Formula	Symmetry	Case	Functional	Remark	Result
CaVZnF₆	P312	-	AM05	without LO-TO splitting	highest-frequency Γ mode without LO–TO splitting 442 cm^-1
BaAu₂O₄	I4₁/a	+1.2% [001] uniaxial strain	PBE0	-	calculated direct gap E_g,dir 3.779 eV
BaPd₂Ge	R3̄m	-	HSE	-	ΔH_f -0.78 eV atom⁻¹
Tl₂SCl₄IBr	I4mm	-	r2SCAN+SOC	-	calculated direct gap E_g,dir 1.598 eV
ordered In₀.₂Ga₀.₈P₀.₄As₀.₆	I4̄m2	-	MACE-MPA-0 (machine-learned potential)	-	arithmetic mean of the Voigt and Reuss shear moduli 34.50 GPa; modulus of elasticity (Hill average) 88.43 GPa; C11 121.0 GPa; C12 29.49 GPa; C13 52.92 GPa; C33 94.01 GPa
CsRb₂As	Fm3̄m	-	HSE	-	volume per atom 39.9 Å^3/atom
MgHfIrZn	F4̄3m	-	rVV10	-	calculated energy band gap 0.00 eV
B₄P₂BiSb	P4̄m2	-	r²SCAN	-	harmonic mean of the directional hole effective masses 0.211 m₀
ordered Zr₄Al₀.₅Ga₀.₅	P4/m	-	HSE	-	min. optical phonon freq. at Γ (imag. as negative) 76.87 cm^-1
Rb₂SCl₆	Fm3̄m	-	r²SCAN	without LO-TO splitting	highest-frequency Γ mode without LO–TO splitting 342 cm^-1
Y₆Al₂C	Fm3̄m	-	HSEsol	-	calculated energy band gap 0.00 eV
ordered GeS₁.₂₅Se₀.₇₅	Pm	-	rVV10	without LO-TO splitting	highest-frequency Γ mode without LO–TO splitting 344 cm^-1
FeMo2Mn	F-43m	-	MACE-MPA-0 (machine-learned potential)	-	ΔH_f 0.12 eV atom⁻¹
KInS	Cmcm	-	PET-MAD-S 1.6 (machine-learned potential)	-	ΔH_f -0.97 eV atom⁻¹
GaAlB₃N₅	R3m	(0001) in-plane biaxial strain of +1.5%	r2SCAN+D4	without LO-TO splitting	highest-frequency Γ mode without LO–TO splitting 1237 cm^-1
SrCuInSe₃	P2₁/m	-	PET-OMAD-S+D3(BJ) (machine-learned potential)	-	arithmetic mean of the Voigt and Reuss shear moduli 27.02 GPa; modulus of elasticity (Hill average) 68.91 GPa; Poisson's ratio (Voigt–Reuss–Hill average) 0.275; v_L (polycrystal) 3.771 km s⁻¹; transverse sound velocity v_t of the polycrystalline aggregate 2.099 km s⁻¹; Debye temperature Θ_D from the average sound velocity 245.8 K
Nb₂MoS₆	Cm	-	rVV10	-	ΔH_f -1.11 eV atom⁻¹
BaMgNa₂V₂O₈	P3̄	-	r2SCAN+D3(BJ)-ATM	doubtful	electron effective mass 4.80 m₀
ZnAgSb	P4/nmm	-	GGA-PBEsol	-	min. optical phonon freq. at Γ (imag. as negative) 41.58 cm^-1
B₃P₂Sb	P3m1	-	PET-OMat-S (machine-learned potential)	-	ΔH_f 0.00 eV atom⁻¹
InGa₂Si	Pmmm	in the InGa₂Al lattice	GGA-PBEsol	doubtful: the k-mesh, or the interpolation on it, may be too coarse	density of states N(E) averaged over approximately E_F ± 0.2 eV 0.435 states/eV per atom; mean Fermi velocity ⟨v_F⟩ 9.799 10⁵ m/s
La₄Zn	I4/mmm	-	SevenNet-0 (machine-learned potential)	-	frequency of the highest optical mode at Γ in the computed cell 94.40 cm^-1
TiP₂O₆F₂	P3̄m1	-	SevenNet-l3i5+D3(BJ) (machine-learned potential)	-	volume per atom 13.0 Å^3/atom
RuRh₃Al₄	Pmmm	-	LDA	-	density of states N(E) averaged over approximately E_F ± 0.2 eV 0.175 states/eV per atom